Calculated properties

(101) face of alpha-cristobalite SiO2 carrying 4.9 hydroxyls per square nanometre as single silanols, Al atom (in C4H10AlO3; bonded to 2 C, and to 2 O of the surface) of the adsorbed product of the step O-AlEt2* + O3 → O-AlEt(CH2CH2-OOOH)* (earlier: AlEt3 monomer binds at O-H and loses Et as C2H6), coverage 0.61 per nm² / HSE06 ΔSCF on r2SCAN+rVV10 geometries (remark: not checked against measurements; the product may have lower forms) / binding-energy shift of the Al 2p3/2 photoelectron peak relative to the Al site with 3 Al–C bonds in the gas-phase AlEt3 precursor: 0.13 eV
amorphous Al2O3 with 7.2 F per nm², surface Al atom (bonded to 4 O and F, and to O of the adsorbate; 1.8 Å below the adsorbate-free surface's top heavy atom) beside intact adsorbed RuO4, coverage 0.90 per nm² / PBEsol ΔSCF on r2SCAN+rVV10 geometries (remark: its lab check passed, but had no case like this; one small patch, and a learned potential made the glass; the surface is metastable, as it has a lower form) / ΔBE(Al 2p3/2) vs. the substrate peak: 0.60 eV
clean AlN(10-10), surface Al atom (bonded to 3 N, and to Cl of the adsorbate; 0.1 Å below the adsorbate-free surface's top heavy atom) beside intact adsorbed Cl2, coverage 1.08 per nm² / PBEsol ΔSCF on r2SCAN+rVV10 geometries (remark: its lab check passed, but had no case like this; at best metastable, as a reacted form is lower) / ΔBE(Al 2p3/2) vs. the substrate peak: 0.78 eV
monoclinic HfO2(-111) hydroxylated to 2.3 bridged and 2.3 terminal OH groups/nm², Al atom (in C3H7AlO; bonded to O, and to 3 O of the surface) of the adsorbed product of the step O-H* + O-AlMe(OiPr)* → (O)2Al(OiPr)* + CH4 (earlier: AlMe2(OiPr) monomer binds at O-H and loses Me as CH4), coverage 0.76 per nm² / PBEsol ΔSCF on r2SCAN+rVV10 geometries (remark: not checked against measurements; the product may have lower forms) / ΔBE(Al 2p3/2) vs. Al bonded to O and 2 C in AlMe2(OiPr) gas: -0.87 eV